{"compound": "CaY2OTe3", "space_group": "Imm2", "method": "HSE", "computed least direct gap [eV]": 2.05, "computed band gap with spin-orbit coupling [eV]": 1.80}
{"compound": "ReBO4", "space_group": "I4_1/amd", "method": "HSE", "computed least direct gap [eV]": 1.34, "density [g/cm³]": 8.27, "energy above competing phases [meV/atom]": 275}
{"compound": "Ti3TcO8", "space_group": "C222", "method": "HSE", "computed least direct gap [eV]": 2.41}
{"compound": "OsBeSi", "space_group": "Pnma", "method": "HSE", "computed least direct gap [eV]": 1.55, "computed band gap with spin-orbit coupling [eV]": 1.23}
{"compound": "YFeSc2O6", "space_group": "Pc", "method": "r2SCAN+U", "computed least direct gap [eV]": 2.77}
{"compound": "Ca2SnI3", "space_group": "R-3m", "method": "HSE", "computed least direct gap [eV]": 1.38, "computed band gap with spin-orbit coupling [eV]": 1.08}
{"compound": "CeCuSe2", "space_group": "P21/c", "method": "HSE", "computed least direct gap [eV]": 1.66}
{"compound": "SrLa2GeO6", "space_group": "P21/c", "system": "no spin", "method": "r2SCAN+U", "computed least direct gap [eV]": 4.02}